| crystal | system | functional | remark | ¹⁷O NMR quadrupolar coupling parameter C_Q [MHz] |
|---|---|---|---|---|
| low-density a-InGaZnO4 (ρ = 5.24 g/cm³) | O atom (bonded to 2 Ga and 1 Zn at 1.85 to 1.99 Å), defect-free, quenched sample 8 | HSE06 on r2SCAN geometries | such values missed their lab check; a learned potential made the glass | 4.08 |